Calculated properties

A sulfur dopant on an oxygen site (S_O) in powellite (MoCaO4) (1 out of 16) was studied in DFT-HSE06, where its substitution energy equals 3.53 eV.
Si substituting for P (next to 3 Al and 1 In) in InAl5P6 (space group C222) (1 in 12) was studied in DFT-HSE06 (remark: doubtful: it includes the strain energy of another functional's geometry), where its substitution energy equals 2.73 eV.
Within DFT-r2SCAN, Zn substituting for In in Ag2In2Se3Te (space group C2) (1 in 8) is found to have a substitution energy of 0.66 eV.
An oxygen dopant on a fluorine site (O_F) in trigonal SnNa2F6 (space group No. 162) (1 out of 36) was studied in DFT (LDA) (remark: doubtful: it includes the strain energy of another functional's geometry), where its substitution energy equals 3.92 eV.
Within DFT-PBEsol, Cd substituting for Ga (site 2 of 3) in Ga6SbAs5 (space group P31m) (1 in 18) (remark: doubtful) is found to have a substitution energy of 0.78 eV.
Within DFT-r2SCAN, a lead dopant on an aluminum site (Pb_Al) in NiAs-type AlAs (1 out of 18) is found to have a substitution energy of 1.92 eV.
A cadmium dopant on a magnesium site (Cd_Mg) in tetragonal PtIrScMg (space group No. 99) (1 out of 8) was studied in TM (remark: doubtful: it includes the strain energy of another functional's geometry), where its substitution energy equals 0.90 eV.
Within r2SCAN+SOC, Sc substituting for Zr in Mg2ZrTiN4 (space group P2/m) (1 in 4) (remark: doubtful: it includes the strain energy of another functional's geometry) is found to have a substitution energy of 1.08 eV.
Within r2SCAN+rVV10, Ni substituting for Au in Au2In (space group I4/mmm) (1 in 18) is found to have a substitution energy of 0.59 eV.
An arsenic dopant on a tellurium site (As_Te) (next to 2 Cd and 2 Zn) in orthorhombic ordered Cd0.25Zn0.75Se0.5Te0.5 (space group No. 38) (1 out of 8) was studied in DFT-PBEsol, where its substitution energy equals 1.10 eV.
A gold dopant on a platinum site (Au_Pt) in tetragonal Cu3Pt2 (space group No. 84) (1 out of 12) was studied in OFR2 (remark: doubtful: it includes the strain energy of another functional's geometry), where its substitution energy equals 0.15 eV.
An oxygen dopant on a chlorine site (O_Cl) in matlockite-type CaHCl (1 out of 16) was studied in MACE-MPA-0 (machine-learned potential), where its substitution energy equals -0.41 eV.
Within r2SCAN+D3(BJ)-ATM, Zn substituting for In (site 2 of 2) in BaIrIn2 (space group R3m) (1 in 16) is found to have a substitution energy of 0.42 eV.
Within DFT-r2SCAN, a zinc dopant on a niobium site (Zn_Nb) in cubic NbLi3O4 (space group No. 217) (1 out of 4) is found to have a substitution energy of 11.21 eV.
Within r2SCAN+D3(BJ), an indium dopant on a zinc site (In_Zn) in cubic ordered Cd0.75Zn0.25Se (space group No. 215) (1 out of 4) (remark: doubtful: it includes the strain energy of another functional's geometry) is found to have a substitution energy of 1.06 eV.
Within DFT-HSE06, Ca substituting for Mg in MgAg2Zn (space group Fm-3m) (1 in 8) is found to have a substitution energy of 0.30 eV.
A chlorine dopant on an oxygen site (Cl_O) (site 2 of 2) in tetragonal Sn2TiO6 (space group No. 136) (1 out of 24) was studied in DFT-r2SCAN, where its substitution energy equals 3.83 eV.
Within r2SCAN+D3(BJ)-ATM, V substituting for Nb in Na2NbF6 (space group P42/mnm) (1 in 4) (remark: doubtful: the cell isn't fully relaxed) is found to have a substitution energy of -2.24 eV.
Zn substituting for Cd (site 4 of 6) in Cd6HgSe7 (space group R3m) (1 in 18) was studied in DFT-PBEsol (remark: doubtful: it relaxed to a cell whose proportions differ from the given one's by over 8%), where its substitution energy equals -0.11 eV.
Within DFT-PBEsol, a vanadium dopant on a manganese site in tetragonal Ni2PtMnN (space group No. 123) (1 out of 8) (remark: doubtful: it relaxed to a cell whose proportions differ from the given one's by over 8%) is found to have a substitution energy of -1.16 eV.
A sulfur dopant on an oxygen site (S_O) in tetragonal CuCaO2 (space group No. 123) (1 out of 16) was studied in DFT-HSE06 (remark: doubtful: it includes the strain energy of another functional's geometry), where its substitution energy equals 2.81 eV.
Zn substituting for Ga (site 2 of 3) in Ba2In3Ga4Sn (space group C222) (1 in 12) was studied in DFT-PBEsol, where its substitution energy equals 0.16 eV.
Within PET-OMat-S (machine-learned potential), a bismuth dopant on a selenium site (Bi_Se) (site 1 of 3) in monoclinic ordered Cd0.2Hg0.8Se0.6Te0.4 (space group No. 5) (1 out of 9) is found to have a substitution energy of 1.14 eV.
Within vdW-DF-cx, a tin dopant on an antimony site (Sn_Sb) in A15 V3Sb (1 out of 8) (remark: doubtful: it includes the strain energy of another functional's geometry) is found to have a substitution energy of 0.49 eV.
A rhenium dopant on an iron site (Re_Fe) (site 1 of 2) in 6H-FeBaO3 (space group No. 194) (1 out of 6) was studied in DFT-PBEsol (remark: doubtful), where its substitution energy equals -2.03 eV.
Al substituting for Zn (site 3 of 4) in Hg3Zn5Te8 (space group Cm) (1 in 10) was studied in r2SCAN+SOC (remark: doubtful: it includes the strain energy of another functional's geometry), where its substitution energy equals 0.93 eV.
Mg substituting for Ti in Ti3Al (space group P63/mmc) (1 in 18) was studied in SevenNet-0 (machine-learned potential), where its substitution energy equals 0.76 eV.
A tin dopant on an aluminum site (Sn_Al) (next to 8 Al and 4 Zr) in tetragonal Al5Ti2Zr (space group No. 139) (1 out of 25) was studied in vdW-DF-C09 (remark: doubtful: it includes the strain energy of another functional's geometry), where its substitution energy equals 0.58 eV.
Within BEEF-vdW, a silver dopant on a mercury site (Ag_Hg) (10-fold site) in monoclinic InHg10Ba3 (space group No. 12) (1 out of 20) (remark: doubtful: it includes the strain energy of another functional's geometry) is found to have a substitution energy of 0.14 eV.
A germanium dopant on a gallium site (Ge_Ga) in cubic ordered In0.75Ga0.25Bi (space group No. 215) (1 out of 4) was studied in DFT-r2SCAN, where its substitution energy equals 0.43 eV.
A silver dopant on an indium site (Ag_In) in monoclinic InCu3Au (space group No. 15) (1 out of 6) was studied in DFT-r2SCAN, where its substitution energy equals 0.43 eV.
Within DFT-PBEsol, a hafnium dopant on a lanthanum site (Hf_La) (next to 6 La, 2 Mg and 6 Zn) in orthorhombic ordered Mg0.25Zn0.75La (space group No. 47) (1 out of 16) is found to have a substitution energy of 0.84 eV.